DFT results

HSE06 + spin-orbit coupling predicts that HfZr2Se6 in P-3m1 has an intrinsic electrical conductivity in the c direction divided by the relaxation time at 600 K of 0.0023 ×10¹⁸ per Ω m s and an intrinsic electrical conductivity in the c direction divided by the relaxation time at 900 K of 0.056 ×10¹⁸ per Ω m s.

HSE06 + spin-orbit coupling gives FeRuTe4 in P2/m an electrical conductivity per relaxation time σ/τ of the undoped material at 600 K of 0.00077 ×10¹⁸ per Ω m s and an electrical conductivity per relaxation time σ/τ of the undoped material at 900 K of 0.033 ×10¹⁸ per Ω m s.